First-principles data

pristine am-Al2O3 surface, surface Al atom (bonded to 4 O; 2.2 Å below the adsorbate-free surface's top heavy atom) beside intact adsorbed pyridine, θ = 0.90 nm⁻²
functional: r2SCAN ΔSCF on r2SCAN+rVV10 geometries
remark: one small patch, and a learned potential made the glass; its calibration, in a metal, may not carry over; a bond of the surface opens
Al 2p3/2 core ionization energy (relative to the vacuum level of the surface with no adsorbate, calibrated using one experimental peak): 80.37 eV